First-principles data

NbC (Fm-3m, no. 225), vacancy-mediated migration of Cr, on Nb's site, paired with a vacancy of Nb, rich limits set by the pure elements or spontaneous vacancies, ignoring other compounds; DFT (r2SCAN) (remark: this method missed its lab check; diffusion in real samples may be far faster); diffusion activation energy at the equilibrium vacancy concentration under Nb-rich conditions 7.69 eV; diffusion activation energy at the equilibrium vacancy concentration under C-rich conditions 7.62 eV